DFT results

DFT-r2SCAN gives MgCdZn3S5 (space group R3m) (remark: doubtful: it includes the strain energy of another functional's geometry) an enthalpy of formation of -1.1 eV atom⁻¹.